Simulation summary

We ran r²SCAN+rVV10 on the reaction O-H* + O-InMe2* → (O)2InMe* + CH4 (later ligand exchange; following O-H* + InMe3 → O-InMe2* + CH4; the grafted In is bonded to one O and one OH of the surface) on hydroxylated α-Al2O3(0001), with 15.3 bridging OH per nm² (1.37 nm² cell) and found that its r(In-O), bond formed, in the product geometry is 2.03 Å.
When F⁻ production by DEA to gas-phase CF₃I with CF₂I as the neutral fragment is calculated with B2GP-PLYP-D3(BJ)//ωB97X-D3(BJ) (remark: not checked against measurements), the thermochemical threshold E_th(0 K) is 1.66 eV.
When rocksalt-structured AlN with substitutional Sc at a cation fraction of 50% (fully relaxed Al₂₄Sc₂₄N₄₈ supercell, one special quasi-random structure) is calculated with r2SCAN (remark: the same calculation in r2SCAN+rVV10 missed its lab check), the E − E_wz is -53.4 meV per formula unit.
When Na on Al's site in AlSb (F-43m) is calculated with r²SCAN+rVV10, the Bader charge on Na for defect charge state q = -1 is 0.78 e and the Bader charge on Na for defect charge state q = -2 is 0.77 e.
We ran transition-state theory on r²SCAN+rVV10 (no better than guessing on published processes) on the initial uptake of tetrakis(ethylmethylamido)hafnium after the inhibitor (dimethylamino)trimethylsilane (100 Pa; a full layer wherever it stays) on clean copper (111) versus OH-terminated amorphous SiO₂ (4.1 OH/nm²) (p_precursor = 10 Pa) (remark: this method missed its lab check on sticking probabilities; first steps on ideal surfaces, not a film's selectivity; one patch of a glass that a learned potential made; the slab has a lower form; this approach missed its lab check on selectivity; uptake on Cu(111) may be too high; uptake on SiO2 may be too high) and found that its decadic logarithm of the uptake rate ratio r(Cu(111))/r(SiO₂) at 150 °C is 26.0 and its decadic logarithm of the uptake rate ratio r(Cu(111))/r(SiO₂) at 250 °C is 23.3.
When CHCHCCHO adsorbed on Ru(10-15) is calculated with RPBE//rev-vdW-DF2 (remark: the same calculation in rev-vdW-DF2 missed its lab check), the formation energy E_f with respect to gaseous CH₄, H₂O and H₂ is 5.14 eV.
When interstitial H in a stack of amorphous HfO2 between TaN(001) electrodes (2.1 Å from the electrode's outer plane at interface 1, 8.0×10¹³ per cm²) is calculated with r2SCAN (remark: one site in one model), the electron transfer to the electrode from the defect (QTAIM/Bader), number of electrons is -0.16, the H–Ta bond length, the shortest bond of the H atom is 2 Å and the Bader charge of the H atom is -0.59 e.
We ran HSE06 on an O atom (bonded to 2 Si at 1.63 Å with an angle of 130°; 5.0 Å from the defect's centre; 4.4 Å into the amorphous SiO2 from the interface at the Ga face (0001) of GaN) at an O vacancy (charge 0; 3.6 Å into the amorphous SiO2 from the interface at the Ga face (0001) of GaN) in a stack of SiO2 on the polar faces of GaN (remark: one small model of the interface) and found that its q_IAO(O) in the ground state is -0.92 e.
We ran LDA on polar orthorhombic (Pca21) HfO2 with Al on 6.25% of the cation sites and compensating vacancies on 1.56% of the O sites (clamped to the polar phase's (111) plane at 0% biaxial strain, in its own lowest orientation, one quasi-random Hf30Al2O63 cell) (remark: not checked against measurements) and found that its energy above the polar Pca2_1 film is 0.0 meV per formula unit.
We ran HSE06 on the Cᵢ defect in beta-silicon nitride (P6₃/m) (charge 0, spin 1, about Cs symmetry, nucleus: N with 3 Si at 1.72 to 1.74 Å, 4.03 Å from the atom with the most spin, mean of 2 alike) and found that its ¹⁴N Fermi contact hyperfine constant is 1.20 MHz, its ¹⁴N dipolar HFCC A_dip (A∥ = A_iso + 2A_dip) is 0.44 MHz, its ¹⁴N nuclear quadrupole coupling constant is -2.30 MHz, its η is 0.06, its N↑ − N↓ in the atom's Voronoi cell is 0.014 electrons and its s contribution to the site's PAW-sphere spin magnetisation is 0.001 electrons.
When the reaction Mo((CH3)3CN)2* → Mo(CH3C(CH2)(CH3)N)((CH3)3CN)* + H* on Si-terminated hexagonal MoSi2(10-11) is calculated with rev-vdW-DF2, the d(C–H) at the transition state for the bond being cleaved is 1.44 Å, the TS imaginary mode frequency with a frozen slab (absolute value) is 1342 cm^-1, the q_ads(TS), net Bader charge is -1.96 e and the change in forward activation energy on including zero-point energy is -0.19 eV.
We ran r²SCAN+rVV10 on NH3 adsorbed on hydroxylated monoclinic ZrO2(-111), with 4.5 bridging OH per nm² (coverage 0.75 per nm², intact) (remark: not checked against measurements; a bond of the surface opens) and found that its ΔE_ads (negative means binding) is -1.26 eV.